Calculated properties

[PBEsol] Co1 O2 Pt1 in No. 166: mean atomic volume = 10.1 Å³ per atom